DFT results

DFT-LDA run on Li2TaNbO6 (R3) (remark: doubtful: it includes the strain energy of another functional's geometry) finished: mixing energy relative to LiTaO3 and LiNbO3 in the R3c structure = 1.456 meV atom⁻¹